First-principles data

Crystal  Symmetry  System  Theory  Remark  Result  lab value
GaBN$_{2}$  Cm  -  DFT (LDA)  -  ΔE$_{mix}$ vs. P63mc GaN and P63mc BN 378.8 meV per atom  -
C$_{2}$H$_{3}$CuClN  P2$_{1}$/m  -  DFT-r2SCAN  doubtful: it includes the strain energy of another functional's geometry  heat of formation -0.13 eV per atom  -
GaCdSbTe  R3m  -  DFT-r2SCAN  doubtful: the gap is so narrow that the bands may be inverted  conduction-band effective mass 0.02 m_e  -
TaTiSb  I4/mmm  -  DFT-PBEsol  -  bulk modulus 139 GPa  -
NbSiAs  P4/nmm  with the lattice vectors of NbSiSb  DFT-HSE06  -  density of electronic states g(E) within roughly 0.2 eV on either side of the Fermi level 0.212 states/eV per atom  -
AgLa$_{3}$Mg$_{2}$  P4/mmm  -  WC  -  density of electronic states g(E) within roughly 0.2 eV on either side of the Fermi level 1.097 states/eV per atom  -
ordered Cd$_{0.75}$Zn$_{0.25}$Se  Amm2  applied [010]–[100] shear of +2.4%  Stillinger-Weber (force field)  -  E(ε) − E(0) 1.211 meV per atom; τ 0.612 GPa  -
ordered Sr$_{0.5}$Ca$_{0.5}$Br$_{2}$  Cmmm  with the lattice vectors of SrCaCl$_{4}$  ωB97X  -  calculated bandgap 10.46 eV  -
SnBr$_{2}$I$_{2}$  C2/c  at 4.5 GPa  HSE06+D3(BJ)  -  calculated lowest direct bandgap 2.635 eV  -
In$_{3}$Ru  P4$_{2}$/mnm  +1.2% isotropic strain within the (110) plane  DFT-HSE06  -  calculated lowest direct bandgap 0.989 eV  -
TlHg$_{2}$AgSe$_{2}$S$_{2}$  Cm  -  DFT-r2SCAN  -  average nearest-neighbor distance at the 4-coordinate Tl site 2.629 Å  -
LiNbRhIn  F-43m  -  PBEsol+DMFT  -  maximum long-time d-shell magnetic moment in the paramagnetic phase 0.000 μ_B; instantaneous d-shell moment (maximum over sites) 1.772 μ_B  -
IrZrLiSi  F$\bar{4}$3m  -  MS2  -  mean atomic volume 14.6 A^3/atom  -
delafossite InAgO$_{2}$  -  under uniaxial strain of +2.4% in the [1$\bar{1}$00] direction  QSGW  -  calculated bandgap 2.59 eV  unstrained InAgO2 (R-3m): band gap 2.0 eV
ZnTi$_{3}$N  P6$_{3}$/mmc  -  PET-OMat-S (machine-learned potential)  without LO-TO splitting  highest optical phonon frequency at Γ 818 1/cm  -
Zn$_{4}$Ca$_{2}$S$_{5}$Se  P3m1  -  DFT-PBEsol  -  calculated lowest direct bandgap 1.353 eV  -
ZrPt3S8  P-3m1  -  HSE06+D3(BJ)  -  heat of formation -0.79 eV per atom  -
hexagonal La2O3  P-3m1  -  DFT-HSE06  -  calculated lowest direct bandgap 5.363 eV  La2O3 (C-form, Ia-3): optical gap 5.6 eV (film, onset of strong absorption, UV absorption edge)
hexagonal close-packed Mn  -  -  SCAN  -  density of electronic states g(E) within roughly 0.2 eV on either side of the Fermi level 1.249 states/eV per atom; average Fermi velocity 3.273 10⁵ m/s  -
Ti$_{2}$LaKO$_{6}$  C2/m  -  mBEEF  doubtful  conduction-band effective mass 1.93 m_e  -
BBr3  P63/m  at 4 GPa  HSE06+D3  -  calculated bandgap 4.47 eV  -
Ti$_{2}$CO  R3m  -  HSEsol  -  calculated bandgap 0.00 eV  -
ordered NaSe$_{0.75}$S$_{0.25}$  P3m1  -  MACE-MPA-0 (machine-learned potential)  without LO-TO splitting  highest optical phonon frequency at Γ 348 1/cm  -
WSe$_{3}$  Pm$\bar{3}$m  +1.6% isotropic strain within the (001) plane  SOGGA11  -  average in-plane stress (tensile positive) 2.624 GPa  -
Cd$_{3}$MgS$_{3}$Se  Pm  -  PET-MAD-S 1.6 (machine-learned potential)  -  heat of formation -1.02 eV per atom  -
Sc$_{2}$Se$_{3}$  Pnma  +4.5% isotropic strain within the (001) plane  r²SCAN+rVV10  -  E(ε) − E(0) 33.94 meV per atom; average in-plane stress (tensile positive) 5.230 GPa  -
ordered InAs$_{0.6}$Sb$_{0.4}$  Imm2  -  PET-MAD-S 1.6 (machine-learned potential)  -  minimum optical phonon frequency ω$_{min}$ at the Γ point (imaginary modes negative) 39.25 1/cm; direction-averaged lattice contribution to the thermal conductivity at 300 K 9.802 W/m·K; average lattice thermal conductivity of the isotopically pure crystal at 300 K 9.823 W/m·K  -
GaInMg$_{4}$As$_{2}$N$_{8}$  Pm  -  MACE-MPA-0 (machine-learned potential)  -  bulk modulus 129 GPa  -
GaTa  Cmmm  -  OFR2  doubtful  density of electronic states g(E) within roughly 0.2 eV on either side of the Fermi level 0.362 states/eV per atom  -
TiPtNiZn  I-4m2  -0.75% uniaxial strain along [100]  DFT-r2SCAN  -  mean atomic volume 13.5 A^3/atom  -
Mo$_{2}$V$_{3}$  R$\bar{3}$m  at 6 GPa  PET-OMat-S (machine-learned potential)  -  minimum optical phonon frequency ω$_{min}$ at the Γ point (imaginary modes negative) 203.7 1/cm  -
Cu$_{3}$HfS$_{4}$  P$\bar{4}$3m  -  vdW-DF2  -  minimum optical phonon frequency ω$_{min}$ at the Γ point (imaginary modes negative) 55.49 1/cm  -